Ta5Rh4Pt(110) surface in P4/mmm, film thickness 6.0 Å by LDA -> workfunction 4.4 eV
Sc3PdAg2 in P4/mmm by HSE06 -> calculated band-gap energy 0.0 eV
La8Ge5Bi in I-4, Si substituting for Ge (site 1 of 2), 1/10 substitution by r2SCAN -> substitution energy 0.5 eV
Ti2MoCu in Fm-3m, neutral Mo-on-Ti antisite, 32-atom cell by r2SCAN -> electronic DOS in a window of about ±0.4 eV centered on the Fermi energy 0.802 states/eV per atom
W2Si in I4/mcm by r2SCAN -> electronic DOS in a window of about ±0.4 eV centered on the Fermi energy 0.547 states/eV per atom
V3Zn3Al(0001) surface in P63/m, film thickness 6.5 Å by r2SCAN -> electronic DOS in a window of about ±0.2 eV centered on the Fermi energy 0.788 states/eV per atom
Zr2TiSnS8 in P2/m, Te substituting for S (site 2 of 4), 1/16 substitution by r2SCAN+D3(BJ) -> substitution energy 1.4 eV
HfTaC2 in P3m1, Nb substituting for Hf (site 1 of 3), 1/9 substitution by PBEsol -> electronic DOS in a window of about ±0.4 eV centered on the Fermi energy 0.263 states/eV per atom
scheelite-type calcium molybdenum oxide in I41/a, Pd substituting for Ca, 1/4 substitution by TM -> total spin magnetic moment of the cell 2 μ_B, largest atomic spin magnetic moment 1.352 μ_B
BaPdGe2(11-20) surface in R-3m, film thickness 8.6 Å by r2SCAN+SOC (remark: doubtful) -> electronic DOS in a window of about ±0.2 eV centered on the Fermi energy 0.538 states/eV per atom
LaPbO in P4/nmm by rev-vdW-DF2 -> V/N 24 Å³/atom
RhPt2 in I41/amd, (001) surface, 5.8 Å film by r2SCAN -> workfunction 5.4 eV
SrCuNiP2(100) surface in I-4m2, film thickness 10.0 Å by r2SCAN -> workfunction 3.4 eV
Y2Ni6B(111) surface in Fm-3m, film thickness 4.5 Å by HSE06 -> calculated band-gap energy 0.0 eV
Rh4Pt5 in I4/mmm by r2SCAN+rVV10 (remark: doubtful: it includes the strain energy of another functional's geometry) -> E_f 0.0 eV/atom
Ta2NbWSe8 in Pmm2, N substituting for Se (next to 1 Ta and 2 W), 1/16 substitution by HSEsol -> electronic DOS in a window of about ±0.4 eV centered on the Fermi energy 0.380 states/eV per atom